Simulation summary

formula  symmetry  system  method  result
Ba₂AuCu₃As₄  C222  substitutional phosphorus on the arsenic site (site 1 of 3), 1 out of 12  r²SCAN  lattice constant a 6.336 Å; cell length b 6.347 Å; cell parameter along the c axis 10.24 Å; ⟨d⟩ from the doped site to its 4 NNs 2.415 Å; lattice volume change on a per-atom basis -0.593 %
Cu2CoCrO4  C2/m  -  PBEsol  lattice constant a 4.890 Å; cell length b 2.887 Å; cell parameter along the c axis 11.36 Å
MnAl  Pm-3m  Fe substituting for Mn, 1 in 16  r²SCAN  lattice constant a 3.021 Å; ⟨d⟩ from the doped site to its 8 NNs 2.556 Å; lattice volume change on a per-atom basis -1.018 %
Pt2Ni3  R-3m  Au substituting for Pt, 25% Au  PBEsol  lattice constant a 2.666 Å; cell parameter along the c axis 31.13 Å; ⟨d⟩ from the doped site to its 12 NNs 2.677 Å; lattice volume change on a per-atom basis 1.524 %
BiAsSe  Pnma  -  r²SCAN  lattice constant a 8.213 Å; cell length b 3.892 Å; cell parameter along the c axis 10.33 Å; mass per unit volume 7.298 g/cm³; mean NN distance 2.682 Å; shortest interatomic distance 2.525 Å
TiPt  -  thin film exposing the (110) face, ~8 Å thick  PBEsol  lattice constant a 4.826 Å; cell length b 5.330 Å; mean NN distance 2.546 Å; distance between the outermost atomic planes 6.851 Å
Zr₃S₄Se₂  P3̄m1  substitutional vanadium on the zirconium site (next to 6 S), 8.33% V doping  r2SCAN+D3(BJ)  lattice constant a 3.682 Å; ⟨d⟩ from the doped site to its 6 NNs 2.449 Å; lattice volume change on a per-atom basis -1.804 %
Fe₃Pt₂Ni₃  P4mm  substitutional gallium on the iron site (next to 6 Fe, 2 Ni and 4 Pt), 1 out of 12  PBEsol  lattice constant a 3.632 Å; cell parameter along the c axis 7.348 Å; ⟨d⟩ from the doped site to its 12 NNs 2.619 Å; lattice volume change on a per-atom basis 0.521 %
WAlO₄  Cmmm  substitutional lutetium on the tungsten site, 25% Lu doping  r²SCAN  lattice constant a 6.416 Å; cell length b 6.538 Å; cell parameter along the c axis 2.967 Å; ⟨d⟩ from the doped site to its 6 NNs 2.136 Å; lattice volume change on a per-atom basis 4.742 %
Ga₄AlP₃As₂  R3m  -  HSE06  lattice constant a 3.926 Å; cell parameter along the c axis 48.09 Å; mass per unit volume 4.257 g/cm³; mean NN distance 2.385 Å; shortest interatomic distance 2.364 Å
Ga₃BP₄  Amm2  -  r²SCAN  lattice constant a 3.692 Å; cell length b 7.399 Å; cell parameter along the c axis 10.53 Å
CsRbTl₂I₄  P2/m  substitutional barium on the cesium site, 1 out of 4  r²SCAN  lattice constant a 9.170 Å; cell length b 5.256 Å; cell parameter along the c axis 8.646 Å; ⟨d⟩ from the doped site to its 6 NNs 3.488 Å; lattice volume change on a per-atom basis -0.825 %
MnIrCoGe  F4̄3m  substitutional iron on the iridium site, 1 out of 8  r²SCAN  lattice constant a 5.891 Å; ⟨d⟩ from the doped site to its 8 NNs 2.465 Å; lattice volume change on a per-atom basis -1.654 %
ordered In₀.₅Ga₀.₅Sb  Pmc2₁  substitutional lead on the indium site, 1 out of 8  r²SCAN  lattice constant a 4.483 Å; cell length b 7.825 Å; cell parameter along the c axis 7.381 Å; ⟨d⟩ from the doped site to its 4 NNs 2.955 Å; lattice volume change on a per-atom basis 1.607 %
HfSnS3Se  P3m1  -  r2SCAN+D3(BJ)  lattice constant a 3.680 Å; cell parameter along the c axis 24.16 Å
Hf₆MnAs₂  P6̄2m  substitutional silicon on the arsenic site, 1 out of 6  r²SCAN  lattice constant a 7.361 Å; cell parameter along the c axis 3.650 Å; ⟨d⟩ from the doped site to its 9 NNs 2.837 Å; lattice volume change on a per-atom basis 0.015 %